Pb2SnI6 (space group R-3m) by r2SCAN+rVV10 → calculated smallest direct gap 2.262 eV